Computed values

crystal, case, functional, remark, result
parallel bilayer of GaS with its upper layer shifted 1/6 of the cell's long diagonal from AbbA AbbA stacking, "at +2% biaxial strain, sites lettered from the bottom, anions in capitals, AbbA BccB is at 1/3", r2SCAN+rVV10, not checked against measurements, energy relative to AbbA BccB stacking 43.83 meV per unit cell; interlayer spacing between the facing atomic planes 3.545 Å; electrostatic potential step (vacuum above minus below) -0.4 mV
a bilayer of GaSe-type In2SeTe (Te-In-In-Se from the bottom) on GaSe-type In2SeTe (Se-In-In-Te from the bottom) in AbbA AbbA stacking, "sites lettered from the bottom, anions in capitals", HSE06-D3(BJ) on r2SCAN+rVV10 geometries, "not checked against measurements; sensitive to the layer spacing, which this method didn't relax", energy relative to AbbA BccB stacking 161.95 meV per unit cell
bilayer of GaSe-type GaInS2 (S-Ga-In-S from the bottom) with its upper layer shifted 7/12 of the cell's long diagonal from AbbA AbbA stacking, "sites lettered from the bottom, anions in capitals, AbbA BccB is at 1/3", r2SCAN+rVV10, not checked against measurements, energy relative to AbbA BccB stacking 11.24 meV per unit cell; interlayer spacing between the facing atomic planes 3.173 Å; electrostatic potential step (vacuum above minus below) -783.9 mV
a bilayer of GaSe-type In2SSe (S-In-In-Se from the bottom) on GaSe-type In2SSe (Se-In-In-S from the bottom) in AbbA AbbA stacking, "sites lettered from the bottom, anions in capitals", DFT (LDA), not checked against measurements, energy relative to AbbA BccB stacking 86.81 meV per unit cell; interlayer spacing between the facing atomic planes 3.655 Å